Computed values

Sn$_{3}$Ni$_{2}$IrLa$_{3}$(10$\bar{1}$0) (space group P$\bar{6}$2m), slab thickness = 19.2 Å by BEEF-vdW -> E$_{vac}$ − E$_{F}$ 2.94 eV
Bi$_{5}$Sn$_{2}$Sr$_{4}$(100) (space group P2/m), slab thickness = 16.0 Å by r2SCAN+SOC -> E$_{vac}$ − E$_{F}$ 4.04 eV